Compound & Case & Theory & Remark & Result \\
\hline
dissociation of adsorbed CH$_{2}$CF$_{2}$ into adsorbed CHCF$_{2}$ and H on Ir(100) & - & r2SCAN+rVV10//rev-vdW-DF2 & the same calculation in rev-vdW-DF2 missed its lab check & E$_{TS}$ − E$_{IS}$, with the adsorbed reactant as initial state 0.35 eV; transition-state energy relative to the gas-phase reactant -1.59 eV \\
elementary step N$_{2}$H$_{4}$* ⟶ NH$_{2}$NH* + H* on a Ru(0001) surface precovered with hexafluoroacetylacetonate at 1.3 nm⁻² & 1.59 nm² cell, hfac: hexafluoroacetylacetonate & r2SCAN+rVV10//rev-vdW-DF2 & the same calculation in rev-vdW-DF2 missed its lab check on clean surfaces' barriers & E$_{TS}$ − E$_{IS}$, with the adsorbed reactant as initial state 1.28 eV; reverse activation barrier from the separately adsorbed products 1.75 eV \\